Task: estimate the harmonic transition-state theory on optB88-vdW//rev-vdW-DF2 result for *CHCHCHCH → *CHCHCHC + *H over Mo(110) (remark: the same calculation in rev-vdW-DF2 missed its lab check on barriers).
Answer: log10 k_fwd (s⁻¹) at 200 °C 8.4, log10 k_fwd (s⁻¹) at 300 °C 9.3, log10 k_fwd (s⁻¹) at 400 °C 9.9 and log₁₀(k_−1/s⁻¹), reverse step, per site with θ = 1 for each reacting adsorbate, T = 300 °C 5.4

Task: estimate the harmonic transition-state theory on rev-vdW-DF2 result for the reaction (MeCp)* → cyclo[C(CH2)CHCHCHCH]* + H* on Ru(0001) (remark: this method missed its lab check on barriers).
Answer: log10 k_fwd (s⁻¹) at 200 °C 11.7, log10 k_fwd (s⁻¹) at 300 °C 11.9, log10 k_fwd (s⁻¹) at 400 °C 12.0 and log₁₀(k_−1/s⁻¹), reverse step, per site with θ = 1 for each reacting adsorbate, T = 300 °C 6.6